{"formula": "BiAlTe₂", "sg": "P3̄m1", "xc": "r2SCAN+rVV10", "cell volume per atom [A^3/atom]": 32.6}
{"formula": "CoO", "sg": "R-3m", "xc": "r²SCAN", "heat of formation [eV/atom]": -1.02, "expt.": "CoO (Fm-3m): formation enthalpy -237.9 kJ/mol"}
{"formula": "wurtzite BeTe", "sg": "P63mc", "case": "carriers: holes", "xc": "full matrix elements in PBEsol, on HSE06's bands", "hole mobility calculated with full matrix elements [cm²/(V s)]": 800}
{"formula": "L21 Fe₂VGa", "xc": "r2SCAN+rVV10", "shear modulus [GPa]": 100, "Young's modulus [GPa]": 250}
{"formula": "Li₂BeO₂", "sg": "P2₁/c", "xc": "r²SCAN", "shear modulus [GPa]": 57, "Young's modulus [GPa]": 140}
{"formula": "ThB4O8", "sg": "Pnma", "case": "(100) surface", "xc": "r²SCAN", "ionization potential (IP) [eV]": 6.37}
{"formula": "Cd₃BeTe₄", "sg": "P4̄3m", "case": "(210) facet", "xc": "r2SCAN+rVV10", "surface formation energy [J m-2]": 0.47}
{"formula": "Ti2CN", "sg": "Pmma", "case": "(001) surface", "xc": "the study of adsorption in BEEF-vdW (on RPBE's structures)", "Bayesian error estimate σ for the adsorption energy of hydrogen (BEEF-vdW) [eV]": 0.14}
{"formula": "Hf₃Pb₂C₂", "sg": "P3̄m1", "xc": "r²SCAN", "heat of formation [eV/atom]": -0.64}
{"formula": "Ca₃Sc₈ThO₁₆", "sg": "P2₁", "case": "(011) facet", "xc": "r²SCAN", "surface formation energy [J m-2]": 1.27}
{"formula": "Co₁₂Ni₉Te₄", "sg": "Cmcm", "xc": "r²SCAN", "heat of formation [eV/atom]": -0.04}
{"formula": "MgZnZrSiN₄", "sg": "Pc", "case": "point defect C_N", "xc": "r2SCAN, against HSE06's band edges", "donor depth below E_c [eV]": 3.45, "acceptor transition level relative to the valence band maximum [eV]": 1.34, "depth ΔE of the deepest defect level from the closer of E_c and E_v [eV]": 1.34, "peak position of the acceptor luminescence band [eV]": 2.18, "classical capture barrier height in the configuration coordinate diagram [eV]": 2.02}